Calculated properties

perovskite yttrium scandate, Cr(Sc) defect, 1-in-8 replacement
functional: hybrid DFT (HSE06)
computed widest gap in the density of states around EF: 4.976 eV
computed E_LUMO − E_HOMO: 4.976 eV
net spin magnetization integrated over the cell: 3 Bohr magnetons
largest atomic spin magnetic moment: 2.605 Bohr magnetons
experimental value: YScO3 (phase not stated): band gap 5.8 eV (film, co-sputtered on Ge)

(010) In3Al2As4Sb surface (Imm2), t_film = 8.5 Å
functional: HSEsol+SOC
remark: doubtful: it includes the strain energy of another functional's geometry
surface energy per unit area: 0.65 J/m^2

(10-10) CmCl3 surface (P63/m), t_film = 12.7 Å
functional: hybrid DFT (HSE06)
computed band-gap energy: 5.32 eV

zirconium titanium germanide (Zr5Ti5Ge6) (Amm2), neutral V(Zr) defect (next to 5 Ge, 5 Ti and 5 Zr), 32-atom host supercell, chemical potentials taken from the elemental phases
functional: PET-OMat-S (machine-learned potential)
formation energy: 3.21 eV

Mo2Cr intermetallic (P-3m1), (0001) face, t_film = 5.3 Å
functional: DFT (r2SCAN)
density of states N(E) averaged over approximately EF ± 0.2 eV: 1.058 states/eV per atom

La2ZnTiO6 (P21/c), (010) surface, 11.2 Å film
functional: PBEsol+U
IP: 5.72 eV

strontium calcium indium nitride (Sr2Ca2In2N) (I41/amd), (110) face, t_film = 3.6 Å
functional: r2SCAN+D3(BJ)-ATM
density of states N(E) averaged over approximately EF ± 0.2 eV: 0.762 states/eV per atom

Ta5NbAs3P3 (P3m1), neutral As vacancy (site 2 of 3), 36-atom cell
functional: DFT (r2SCAN)
density of states N(E) averaged over approximately EF ± 0.4 eV: 0.259 states/eV per atom